With HISS, we obtain for interstitial Si near the interface of HfO2/SiO2 on Si(001) (2.5 Å into the amorphous HfO2 from interface 2, the first interface of SiO2 with HfO2, bonded to 1 Hf + 3 O at charge +2, bonded to 1 Hf + 3 O at charge 0) (remark: one site in one model; one charge is only metastable; includes a wider rearrangement of the stack; not converged with the cell's size; the same calculation in HSE06 missed its lab check) a defect level (+2/0) above EV of silicon of 1.53 eV.